Simulation summary

RPBE//rev-vdW-DF2 predicts that the reaction Ir(MeCp)(cod)* → Ir(cyclo[CCH2CH2CHCHCH2CH2CH])(MeCp)* + H* on Ir(111) precovered with 5.6 NH per nm² (1.61 nm² cell, cod: 1,5-cyclooctadiene) (remark: the layer has a lower arrangement that the search missed; the search may have missed a lower arrangement of the layer; the reactant is unbound in this method, so this means little) has an activation barrier from the adsorbed reactant of 1.77 eV.
optB88-vdW//rev-vdW-DF2 predicts that cyclo[C(C)CCC(C)CHCH](ads) → CCCHCHC(C)CC(ads) on Ru(10-15) (remark: the same calculation in rev-vdW-DF2 missed its lab check) has an activation barrier from the adsorbed reactant of 1.09 eV.
rev-vdW-DF2 predicts that H loss from C2H4* to give CH2CH* and H* on the N-terminated (10-11) facet of epsilon-TaN (remark: this method missed its lab check) has an activation barrier from the adsorbed reactant of 0.74 eV and an energy of the transition state relative to the gas-phase reactant of -1.32 eV.
rev-vdW-DF2 gives the decomposition of surface-bound SiHF to surface-bound SiH and fluorine adatom on Mo(111) (remark: this method missed its lab check) an activation barrier from the adsorbed reactant of 0.20 eV.
rev-vdW-DF2 predicts that Al(N(CH3)2)2(Cp)* → Al(N(CH3)2)2* + (Cp)* on the Al/Rh-terminated RhAl(110) surface (remark: this method missed its lab check; an earlier saddle may be higher) has an activation barrier from the adsorbed reactant of 0.08 eV and an energy of the transition state relative to the gas-phase reactant of -2.83 eV.
r²SCAN+rVV10//rev-vdW-DF2 predicts that the decomposition of surface-bound CCCHCHCHO to surface-bound CCCHCCHO and hydrogen adatom on Cu(111) (remark: the same calculation in rev-vdW-DF2 missed its lab check) has an activation barrier from the adsorbed reactant of 0.99 eV.
RPBE//rev-vdW-DF2 gives the reaction Al(C2H5)3Br* → Al(C2H5)2Br* + C2H5* on Al-terminated Al3Ti(110) (remark: only an estimate, as no saddle converged; a reactant or product has no intact minimum) an activation barrier from the adsorbed reactant of 0.33 eV.
RPBE//rev-vdW-DF2 gives HF* → F* + H* on Co(0001) an activation barrier from the adsorbed reactant of 0.73 eV and an energy of the transition state relative to the gas-phase reactant of 0.68 eV.
optB88-vdW//rev-vdW-DF2 predicts that Br atom transfer from adsorbed CH3Br to the Si-terminated Mo3Si(110) surface, leaving CH3* (remark: the same calculation in rev-vdW-DF2 missed its lab check) has an activation barrier from the adsorbed reactant of 0.89 eV and an energy of the transition state relative to the gas-phase reactant of 0.27 eV.
rev-vdW-DF2 predicts that I abstraction from SiI3N(C(CH3)(NCH(CH3)2))(CH(CH3)2)* by the Ni-terminated δ-Ni2Si(100) surface (axes b < a < c) to form SiI2N(C(CH3)(NCH(CH3)2))(CH(CH3)2)* + I* (remark: this method missed its lab check; a lower, chelated state may have been missed; further bonds break past the saddle) has an activation barrier from the adsorbed reactant of 0.08 eV.
optB88-vdW//rev-vdW-DF2 predicts that the reaction ring-C6* → chain-C6* on Al-terminated θ-CuAl2(001) (chain-C6: a chain of bare carbon atoms, ring-C6: a ring of bare carbon atoms) (remark: the same calculation in rev-vdW-DF2 missed its lab check; the surface itself rearranges) has an activation barrier from the adsorbed reactant of 1.21 eV.
rev-vdW-DF2 gives the bond-breaking step that turns adsorbed SiClF2 into adsorbed SiF2 plus chlorine adatom on Co/Si-terminated CoSi2(110) (remark: this method missed its lab check; the saddle has no imaginary mode on a rigid slab) an activation barrier from the adsorbed reactant of 0.16 eV.
r²SCAN+rVV10//rev-vdW-DF2 predicts that I atom transfer from adsorbed SiI2OCH3 to the Si-terminated NbSi2(10-12) surface, leaving SiIOCH3* (remark: the same calculation in rev-vdW-DF2 missed its lab check) has an activation barrier from the adsorbed reactant of 0.10 eV.
rev-vdW-DF2 gives the reaction cyclo[CH(Si)CHCHCHCH]* → (Cp)* + Si* on Si-terminated ZrSi2(021) (axes c < a < b) (remark: this method missed its lab check; the saddle has no imaginary mode on a rigid slab) an activation barrier from the adsorbed reactant of 0.29 eV.
r²SCAN+rVV10//rev-vdW-DF2 predicts that the formation of cyclo[CH2CHCHCHCHCH]* and H* from 1,3-cyclohexadiene adsorbed on Rh(211) (chd: 1,3-cyclohexadiene) (remark: the same calculation in rev-vdW-DF2 missed its lab check; the slab's lower magnetic state isn't used) has an activation barrier from the adsorbed reactant of 0.40 eV and an energy of the transition state relative to the gas-phase reactant of -2.93 eV.
r²SCAN+rVV10//rev-vdW-DF2 gives dissociation of adsorbed CNH2 into adsorbed CNH and an adsorbed H atom on Al-terminated γ-TiAl(110) (remark: the same calculation in rev-vdW-DF2 missed its lab check; the slab's lower magnetic state isn't used) an activation barrier from the adsorbed reactant of 1.27 eV.
r²SCAN+rVV10//rev-vdW-DF2 gives the reaction CH* → C* + H* on Si-terminated hexagonal MoSi2(10-11) (remark: the same calculation in rev-vdW-DF2 missed its lab check) an activation barrier from the adsorbed reactant of 1.70 eV.
r²SCAN+rVV10//rev-vdW-DF2 gives the reaction Ti(N(CH3)2)2(NH3)* → Ti(HN(CH3)2)(N(CH3)2)(NH2)* on N/Ti-terminated TiN(100) (remark: the same calculation in rev-vdW-DF2 missed its lab check) an activation barrier from the adsorbed reactant of 0.99 eV.
r²SCAN+rVV10//rev-vdW-DF2 predicts that the splitting of an AlI adsorbate into aluminum and iodine adatoms on the Al3Ta(110) face terminated by its aluminum layer (remark: the same calculation in rev-vdW-DF2 missed its lab check; the surface itself rearranges; the saddle has no imaginary mode on a rigid slab) has an activation barrier from the adsorbed reactant of 0.08 eV.
rev-vdW-DF2 gives SiCl3CH3(a) → CH3(a) + SiCl3(a) on the (110) face of CsCl-prototype RuSi terminated by both Ru and Si (remark: this method missed its lab check; DFT didn't follow the whole path; an earlier saddle may be higher; further bonds break past the saddle) an activation barrier from the adsorbed reactant of 0.70 eV and an energy of the transition state relative to the gas-phase reactant of 0.23 eV.
rev-vdW-DF2 gives the bond-breaking step that turns adsorbed CH2NH into adsorbed CHNH plus hydrogen adatom on Ni/Si-terminated NiSi(111) (remark: this method missed its lab check) an activation barrier from the adsorbed reactant of 0.84 eV and an energy of the transition state relative to the gas-phase reactant of -1.61 eV.
optB88-vdW//rev-vdW-DF2 predicts that the reaction Al(CH3CH(CH2)CH3)* → Al* + CH3CH(CH2)CH3* on Al-terminated RuAl(100) (remark: the same calculation in rev-vdW-DF2 missed its lab check) has an activation barrier from the adsorbed reactant of 0.05 eV.
optB88-vdW//rev-vdW-DF2 gives the reaction Sc(cyclo[CCHCHCHCH])* → Sc* + cyclo[CCHCHCHCH]* on Al/Sc-terminated Al3Sc(111) precovered with 13.8 Al per nm² (1.16 nm² cell) (remark: the same calculation in rev-vdW-DF2 missed its lab check on clean surfaces' barriers; the surface itself rearranges; DFT didn't follow the whole path) an activation barrier from the adsorbed reactant of 2.49 eV.
rev-vdW-DF2 gives the reaction Al(CH3)* → Al* + CH3* on Ni(111) (remark: this method missed its lab check) an activation barrier from the adsorbed reactant of 1.26 eV.
optB88-vdW//rev-vdW-DF2 gives the reaction SiClF3* → SiF3* + Cl* on Co/Si-terminated CoSi(100) (remark: the same calculation in rev-vdW-DF2 missed its lab check; DFT didn't follow the whole path) an activation barrier from the adsorbed reactant of 0.43 eV and an energy of the transition state relative to the gas-phase reactant of -0.05 eV.
r²SCAN+rVV10//rev-vdW-DF2 predicts that the bond-breaking step that turns adsorbed CH3C(CH)NH into adsorbed CH3C(CH)N plus hydrogen adatom on Al/Ni-terminated NiAl(110) (remark: the same calculation in rev-vdW-DF2 missed its lab check) has an activation barrier from the adsorbed reactant of 1.28 eV.
RPBE//rev-vdW-DF2 predicts that the reaction Ir(CH2CHCH2)(CO)3* → Ir(CO)3* + CH2CHCH2* on Al/Ir-terminated IrAl(110) has an activation barrier from the adsorbed reactant of 0.27 eV and an energy of the transition state relative to the gas-phase reactant of -1.42 eV.
rev-vdW-DF2 predicts that the decomposition of surface-bound Al(CH3)3F to surface-bound Al(CH3)3 and fluorine adatom on W(110) (remark: this method missed its lab check; a pose with a barely broken bond is lower; only an estimate, as no saddle converged; the top lies below the separated reactants or products) has an activation barrier from the adsorbed reactant of -0.01 eV.
RPBE//rev-vdW-DF2 predicts that the reaction W(C6H6)2* → W(C6H6)* + C6H6* on Si-terminated tetragonal WSi2(112) (remark: the path may rise further; the barrier may be far too high, as the path may not begin at the reactant's lowest pose; only an estimate, as no saddle converged) has an activation barrier from the adsorbed reactant of 1.78 eV and an energy of the transition state relative to the gas-phase reactant of 1.84 eV.
rev-vdW-DF2 predicts that the reaction Mo(HF)(NH)F5* → Mo(NH)F5* + HF* on Mo/N-terminated β-Mo2N(001) (remark: this method missed its lab check; a bond is so stretched that an adsorbate may be little more than its pieces; only an estimate, as no saddle converged; the top lies below the separated reactants or products) has an activation barrier from the adsorbed reactant of -0.06 eV.
rev-vdW-DF2 gives the surface reaction SiBr3I(ads) → SiBr3(ads) + I(ads) on C49-TiSi2(021) with Si termination (lattice parameters a < c < b) (remark: this method missed its lab check) an activation barrier from the adsorbed reactant of 0.01 eV and an energy of the transition state relative to the gas-phase reactant of -0.62 eV.
rev-vdW-DF2 gives dissociation of adsorbed Ir(CH2CHCH2)3 into adsorbed Ir(CH2CHCH2)2(CH2CHCH) and an adsorbed H atom on Si-terminated IrSi(011) (axes b < a < c) (remark: this method missed its lab check) an activation barrier from the adsorbed reactant of 0.99 eV and an energy of the transition state relative to the gas-phase reactant of -1.30 eV.